First-principles data

Compound	Case	Theory	Remark	E_bind of H (isolated-atom reference, positive = stable against loss of the atom), EF at the amorphous InGaZnO₄ VBM [eV]	Binding energy with respect to atomic H (positive = exothermic binding) at EF = EV + Eg/2 of amorphous InGaZnO₄ [eV]
oxygen vacancy with incorporated hydrogen near the interface of amorphous SiO₂ on amorphous InGaZnO₄, model 2	d_int = 0.5 Å (in a-InGaZnO₄, from interface #1)	HISS	one site in one model; includes a wider rearrangement of the stack; a lower structure may be missing; the passivant doesn't stay bonded at the defect; not checked against measurements	5.73	3.95